Calculated properties

Within PBE0, HfZr2S2Se4 in P3m1 (+1.5% biaxial strain in the (0001) plane) is found to have a calculated band gap of 1.85 eV.
Within SevenNet-0 (machine-learned potential), PdCuGa2 in Fm-3m, no. 225 (remark: without LO-TO splitting) is found to have a top optical phonon of 147 cm-1.
Within DFT-PBEsol, LaIrGa3 in I4mm, no. 107 (using the LaNiGa3 cell parameters) is found to have a lowest optical phonon at the zone centre (negative if imaginary) of 61.38 cm⁻¹.
Within SevenNet-0 (machine-learned potential), CrAl3Ga in R-3m, no. 166 is found to have a volume of 17.8 Å³/atom.
Y5N in C2/m, no. 12 was studied in DFT-HSE06, where its volume equals 27.0 Å³/atom.
Within PBE0, GaAlB2P4 in Pm (-2.4% biaxial strain in the (100) plane) is found to have a calculated band gap of 1.55 eV.
HfRhBi in F-43m was studied in N12, where its energy of formation equals -0.60 eV/atom.
Within r²SCAN+D3(BJ), GeAsSe in Pnna, no. 52 (-1.5% isotropic strain within the (001) plane) is found to have a calculated band gap of 2.00 eV.
Within DFT-HSE06, Ge2C in I-4m2 (remark: without LO-TO splitting) is found to have a top optical phonon of 669 cm-1.
PdPt3Ag2S6 in C2/m, no. 12 was studied in MACE-MPA-0 (machine-learned potential), where its volume equals 19.4 Å³/atom.
Within SevenNet-l3i5 (machine-learned potential), rock-salt indium nitride (-3% [110] uniaxial strain) is found to have a lowest optical phonon at the zone centre (negative if imaginary) of 207.6 cm⁻¹.
ordered Na1.25Li0.75O in P-43m, no. 215 was studied in DFT (LDA), where its energy of formation equals -1.59 eV/atom.
Hf4Ir4Bi3Sb in P-43m, no. 215 was studied in DFT-r2SCAN, where its density equals 14.22 g/cm³, its mean distance to the nearest neighbour equals 2.752 Å, its lattice constant a equals 6.387 Å, its mean distance from Sb to its 4 nearest neighbours equals 2.725 Å and its mean distance from Bi to its 4 nearest neighbours equals 2.779 Å.
Within LAK, Mo4C in I4_1/amd, no. 141 is found to have a density of states within about 0.2 eV of the Fermi level of 0.669 states/eV per atom.
La3Y2LuSb3Bi3 in Cm, no. 8 was studied in TM, where its density of states within about 0.4 eV of the Fermi level equals 0.183 states/eV per atom.
TaRuN in P4/nmm, no. 129 was studied in mBEEF, where its density of states within about 0.4 eV of the Fermi level equals 0.504 states/eV per atom.
NiAu2Zn in Fm-3m, no. 225 was studied in PET-OMat-S (machine-learned potential), where its elastic constant C11 equals 139.3 GPa, its elastic constant C12 equals 140.1 GPa and its elastic constant C44 equals 66.91 GPa.
Within DFT-r2SCAN, epsilon-iron (+0.75% isotropic strain within the (11-20) plane) is found to have a lowest optical phonon at the zone centre (negative if imaginary) of 239.2 cm⁻¹.
ScNiC2 in Amm2, no. 38 was studied in DFT-PBEsol, where its density of states within about 0.2 eV of the Fermi level equals 0.360 states/eV per atom, its mean Fermi velocity equals 3.036 10⁵ m/s, its shear modulus (Hill average) equals 105.2 GPa, its Young's modulus (Hill average) equals 265.7 GPa, its Poisson's ratio (Hill average) equals 0.262 and its longitudinal speed of sound in a polycrystal equals 7.992 km/s.
Within DFT-PBEsol, NbW4RuC6 in P-6m2, no. 187 is found to have a volume of 10.3 Å³/atom.
FrRb2TaO4 in I-42m was studied in DFT-PBEsol, where its calculated band gap equals 3.35 eV.
Within DFT-r2SCAN, PbCl2F in I4/mmm, no. 139 (remark: doubtful: the cell and its end members may not have kept one structure) is found to have an energy of mixing from PbF3 and PbCl3 in the Fm-3m structure of -11.28 meV/atom.
zinc sulfide (ZnS) in P3m1, no. 156 (-1% isotropic strain within the (11-20) plane) was studied in DFT-PBEsol, where its static permittivity equals 8.8. In the lab, unstrained ZnS (sphalerite, F-43m) shows a static permittivity of 8.3 (at 10^12 Hz).
Within rVV10, Al6GaSb3As4 in R3m, no. 160 is found to have an energy of formation of -0.31 eV/atom.